With optB88-vdW//r2SCAN+rVV10, we obtain for the reaction [C2H3O2]* + AlMe3 → Me* + [C2H3O2]AlMe2* (AlMe3 = trimethylaluminium) at a full inhibitor layer of acetic acid (bound by AcOH + OH* → C2H3O2* + H2O; 5.4 per nm²) on amorphous Al2O3 surface with an OH density of 7.2 nm⁻² (1.11 nm² supercell) (remark: not checked against measurements; one patch of a glass that a learned potential made; the reference layer relaxed to a lower form; the slab has a lower form) a ΔEr for forming the adsorbed products from the non-interacting reactants of 0.27 eV.
Calculations on the reaction Cl* + H* → HCl(g) (recombinative desorption) at the two atoms of one dimer (Si-Cl and Si-H) on Si(001) 2×1 surface, H-terminated away from the reaction site, with one Ge atom in the nearest top-layer site of the same kind not bonded to the reaction site (2.36 nm² surface cell) with HSE06-D3(BJ)//r2SCAN+rVV10 (remark: not checked against measurements) yield a reaction energy to the separated products of 3.02 eV.
Calculations on the reaction O-[C3H9Si]* + RuCp2 → O-Ru(C5H5)* + [C3H9Si]C5H5 (RuCp2 = bis(cyclopentadienyl)ruthenium) at a full inhibitor layer of (dimethylamino)trimethylsilane (bound by SiMe3(NMe2) + H* → SiC3H9* + C2H7N; 2.8 per nm²) on amorphous SiO2 with 4.1 OH per nm² (1.45 nm² cell) with ωB97M-V//r2SCAN+rVV10 (remark: not checked against measurements; one patch of a glass that a learned potential made; the slab has a lower form) yield a ΔEr for forming the adsorbed products from the non-interacting reactants of 2.48 eV and an overall reaction energy, separated reactants to separated products of 3.71 eV.
With rev-vdW-DF2, we obtain for the reaction CHOH* → COH* + H* on Al-terminated RuAl(100) (remark: not checked against measurements) a ΔE_rxn (species adsorbed separately) of 0.58 eV.
With r2SCAN+rVV10, we obtain for the reaction O-H* + HfCp(OMe)3 → O-Hf(C5H5)(OMe)2* + MeOH (with further changes of bonds; HfCp(OMe)3 = (cyclopentadienyl)trimethoxohafnium) on O-covered TiN(111) (1 ML O in the sites the next N layer would occupy), 1/3 of the O carrying H (0.93 nm² supercell) (remark: not checked against measurements) a ΔEr for forming the adsorbed products from the non-interacting reactants of -1.67 eV.
Calculations on SiH3SiH2* dissociation into SiH3* and SiH2* on Mo(321) with rev-vdW-DF2 (remark: not checked against measurements; an adsorbate has partly split) yield a ΔE_rxn (species adsorbed separately) of -1.20 eV.
Calculations on the reaction CH3CNC* → CH2CNC* + H* on Rh(111) with r2SCAN+rVV10//rev-vdW-DF2 (remark: not checked against measurements; the slab's lower magnetic state isn't used) yield a ΔE_rxn (species adsorbed separately) of -0.18 eV.
Calculations on the loss of one H atom from adsorbed C2H5 to the Al/Rh-terminated RhAl(110) surface, leaving CH3CH* and H* with rev-vdW-DF2 (remark: not checked against measurements) yield a ΔE_rxn (species adsorbed separately) of 0.09 eV.
Calculations on the H-transfer step from adsorbed CHCHCCH2O to the Ru(10-15) surface, CHCHCCH2O* → CHCHCCHO* + H* with r2SCAN+rVV10//rev-vdW-DF2 (remark: not checked against measurements) yield a ΔE_rxn (species adsorbed separately) of -0.51 eV.
With rev-vdW-DF2, we obtain for the reaction NHN* → NH* + N* on Ir(211) (remark: not checked against measurements) a ΔE_rxn (species adsorbed separately) of -1.10 eV.
Calculations on the loss of one I atom from adsorbed CH3I to the Ni/Si-terminated NiSi(111) surface, leaving CH3* and I* with rev-vdW-DF2 (remark: not checked against measurements) yield a ΔE_rxn (species adsorbed separately) of -2.17 eV.
Calculations on the reaction CH3CHC(O)CHCHCHCH* → CH2CHC(O)CHCHCHCH* + H* on Ni(111) with rev-vdW-DF2 (remark: not checked against measurements; close to its periodic image, so may depend on the cell's size) yield a ΔE_rxn (species adsorbed separately) of -0.26 eV.
With r2SCAN+rVV10, we obtain for the reaction Si-O + HF → Si-F + H-O of one molecule with one Si-O bond in Si4O5N2 in the amorphous state (mean value for 3 representative bonds) (remark: this method missed its lab check on reaction energies; a learned potential made the glass; at some sites the attacked bond doesn't fully break) a ΔEr with respect to the isolated gas molecule and the empty glass host (exothermic if < 0) of 0.30 eV.
With rev-vdW-DF2, we obtain for Al(N(CH3)2)(CH3)2* → Al(CH3)2* + N(CH3)2* on the Al-terminated Al3Ta(110) surface (remark: this method puts whole depositions too far uphill) a ΔE_rxn (species adsorbed separately) of 0.40 eV.
Calculations on the reaction H2* → 2 H* on Si-terminated C54-TiSi2(111) with rev-vdW-DF2 (remark: not checked against measurements) yield a ΔE_rxn (species adsorbed separately) of -0.47 eV.
With optB88-vdW//rev-vdW-DF2, we obtain for surface decomposition of SiBrI2* to SiBrI* + I* on the Si termination of TaSi2(10-12) (remark: not checked against measurements; the surface itself rearranges) a ΔE_rxn (species adsorbed separately) of -0.37 eV.
Calculations on the elementary step SiH2F2* + * → SiHF2* + H* on tetragonal WSi2(112) with Si termination with optB88-vdW//rev-vdW-DF2 (remark: not checked against measurements) yield a ΔE_rxn (species adsorbed separately) of -1.09 eV.
Calculations on the fragmentation of surface-bound Mo(NH)Cl3 into surface-bound MoCl3 and NH on the (001) face of beta-Mo2N terminated by molybdenum and nitrogen with optB88-vdW//rev-vdW-DF2 (remark: this method puts whole depositions too far uphill; the program warned about an electronic state) yield a ΔE_rxn (species adsorbed separately) of 0.36 eV.
Calculations on surface decomposition of CH2CH* to C2H2* + H* on the Si termination of NiSi2(111) with r2SCAN+rVV10//rev-vdW-DF2 (remark: not checked against measurements) yield a ΔE_rxn (species adsorbed separately) of 0.29 eV.
Calculations on the reaction Ru(dmbd)(CO)3 → Ru(dmbd)(CO)2* + CO* (Ru(dmbd)(CO)3 = tricarbonyl(2,3-dimethylbutadiene)ruthenium) at a full inhibitor layer of butylphosphonic acid (bound by BuPO3H2 → PC4H10O3* + ½ H2; 5.4 per nm²), less one molecule per cell, on clean Cu(111) surface (1.48 nm² supercell) with r2SCAN+rVV10 (remark: not checked against measurements; the inhibitors move aside, over an unknown barrier; the reference layer relaxed to a lower form) yield a ΔEr for forming the adsorbed products from the non-interacting reactants of 1.25 eV.
Calculations on the reaction cyclo[CH(CH2CH3)CH2CH2CH2CH2]* → cyclo[C(CH2CH3)CH2CH2CH2CH2]* + H* on Si-terminated IrSi(011) (axes b < a < c) with r2SCAN+rVV10//rev-vdW-DF2 (remark: not checked against measurements) yield a ΔE_rxn (species adsorbed separately) of -0.60 eV.
With rev-vdW-DF2, we obtain for the reaction cyclo[C(CCH2)CCHCHCH]* → cyclo[CCCHCHCH]* + CH2C* on Ru/Si-terminated CsCl-type RuSi(110) (remark: not checked against measurements) a ΔE_rxn (species adsorbed separately) of 0.99 eV.
Calculations on the reaction C5H7O2* + H* → Hacac at a full inhibitor layer of acetylacetone (enol) (bound by Hacac + OH* → C5H7O2* + H2O; 3.0 per nm²) on hydroxylated m-ZrO2(-111) with 4.5 × 10¹⁴ bridging OH/cm² (1.33 nm² supercell) with r2SCAN+rVV10 (remark: this method missed its lab check on layers' densities and losses) yield a reaction energy to the separated products of 2.38 eV.
Calculations on the reaction Hf(NMe2)4 → HfC8H24N4(H)* (in which the surface's O-H bond parts, with what it took from the surface in brackets; Hf(NMe2)4 = tetrakis(dimethylamido)hafnium) at a full inhibitor layer of butylphosphonic acid (bound by BuPO3H2 + OH* → PC4H10O3* + H2O; 3.3 per nm²), less one molecule per cell, on amorphous HfO2 with 6.7 OH per nm² (1.19 nm² cell) with optB88-vdW//r2SCAN+rVV10 (remark: not checked against measurements; one patch of a glass that a learned potential made) yield a ΔEr for forming the adsorbed products from the non-interacting reactants of -1.95 eV.
Calculations on the dissociation of Al(CH3CH(CH2)CH3)Cl* into AlCl* and CH3CH(CH2)CH3* on Al/Co-terminated CoAl(110) with r2SCAN+rVV10//rev-vdW-DF2 (remark: this method puts whole depositions too far uphill; the slab's lower magnetic state isn't used) yield a ΔE_rxn (species adsorbed separately) of -0.28 eV.
Calculations on the reaction cyclo[CH(SiI2)CHCHCHCH]* → cyclo[CH(SiI)CHCHCHCH]* + I* on Si-terminated hexagonal MoSi2(10-11) with r2SCAN+rVV10//rev-vdW-DF2 (remark: not checked against measurements; the surface itself rearranges) yield a ΔE_rxn (species adsorbed separately) of -1.14 eV.
Calculations on the loss of one O atom from adsorbed HCHO to the Al/Sc-terminated Al3Sc(111) surface, leaving CH2* and O* with r2SCAN+rVV10//rev-vdW-DF2 (remark: not checked against measurements) yield a ΔE_rxn (species adsorbed separately) of -2.07 eV.
Calculations on the reaction Al-N + HBr → Al-Br + H-N of one molecule with one Al-N bond in amorphous AlN (lowest found in a search over such bonds) with PBE0-D3(BJ) on r2SCAN+rVV10 geometries (remark: the same calculation in r2SCAN+rVV10 missed its lab check on reaction energies; a learned potential made the glass; the search is unsure in glasses with a metal; the attacked bond doesn't fully break) yield a ΔEr with respect to the isolated gas molecule and the empty glass host (exothermic if < 0) of -1.39 eV.
With HSE06-D3(BJ)//r2SCAN+rVV10, we obtain for the etch step (*N)2SiF2 + H(g) → (*N)SiF2• + *NH (H• breaking the Si-N back bond, from the N side; once the site has reacted with 1 HF; the site also has a dative bond to *NH2) on β-Si3N4(0001) with 6.0 NH2 and 6.0 NH per nm² (1.50 nm² cell) (remark: not checked against measurements; its electronic state is in doubt) a reaction energy from the separated reactants to the product of 0.09 eV.
With RPBE//rev-vdW-DF2, we obtain for SiF2I_ad → SiFI_ad + F_ad on δ-Ni2Si (100) (Ni-terminated, axes b < a < c) (remark: not checked against measurements; a bond is so stretched that an adsorbate may be little more than its pieces; an adsorbate has partly split) a ΔE_rxn (species adsorbed separately) of 0.64 eV.
With r2SCAN+rVV10//rev-vdW-DF2, we obtain for the loss of one I atom from adsorbed AlFI2 to the Al/Ir-terminated IrAl(110) surface, leaving AlFI* and I* (remark: this method puts whole depositions too far uphill) a ΔE_rxn (species adsorbed separately) of -0.05 eV.
Calculations on the reaction O-H* + RuO4 → O-RuO3(OH)* on disordered RuO2 layer on Ru(0001), with 3.8 OH per nm² (a model of ruthenium's native oxide) (1.57 nm² cell) with rev-vdW-DF2//r2SCAN+rVV10 (remark: not checked against measurements; its electronic state is in doubt; one patch of a glass that a learned potential made; other bonds change too) yield a reaction energy from the separated reactants to the adsorbed products, with the surface annealed of -2.04 eV.